DFT (PBEsol) run on RuYKH6 in F-43m, no. 216 finished: B0 = 63 GPa
DFT (PBEsol) run on PdPt2Fe in P4/mmm, no. 123 (remark: not the ground state) finished: B0 = 231 GPa
HSE06 hybrid DFT run on Zn4Pt3Rh in P4/mmm, no. 123 finished: B0 = 189 GPa
DFT (PBEsol) run on Ga3Ru2Sr in P6/mmm, no. 191 finished: B0 = 114 GPa